Computed values

1. 2H-WS2, point defect S_i, optimal growth conditions for forming the defect: r²SCAN+rVV10 with HSE06 band edges (remark: further charges may be stable) formation energy with Fermi level in mid gap 3.26 eV
2. Ca3B2N4 [#58], point defect Pm_Ca, Wyck. 2a, frac. coords. 0 0 0, most defect-favoring growth limit: r²SCAN with HSE06 band edges (remark: further charges may be stable) formation energy with Fermi level at valence band top (charge +1) -1.90 eV, formation energy with Fermi level at valence band top (charge 0) 1.14 eV, formation energy with Fermi level at valence band top (charge -1) 4.99 eV
3. RuYNaH6 [#216], point defect Ru_Y: r²SCAN with HSE06 band edges (remark: further charges may be stable) unpaired electrons (charge +1) 2, unpaired electrons (charge 0) 1, unpaired electrons (charge -1) 0.00, unpaired electrons (charge -2) 1
4. CoBO3 [#167], point defect F_O: r²SCAN with HSE06 band edges unpaired electrons (charge +1) 0.00, unpaired electrons (charge 0) 3
5. Cu2ZnSiTe2Se2 [Fmm2], (100) surface, ending in half a plane of Cu over Se: r2SCAN meta-GGA tensile surface stress averaged over directions 0.1 N/m
6. Mn2ErO5 [#55], (010)-oriented surface, Mn termination above O and, on the other side, Er termination above 2 O: r²SCAN+U mean surface energy 1.75 J/m², empty surface states below conduction bottom 0.92 eV, mean tensile surface stress averaged over directions 0.6 N/m
7. Y3SiTe2 [#71], (001)-oriented surface, Te termination above Y: r²SCAN+rVV10 work function 3.2 eV
8. Pt4Ni [#87], (121)-oriented surface, Pt4Ni termination above Pt4Ni: r2SCAN meta-GGA work function 5.5 eV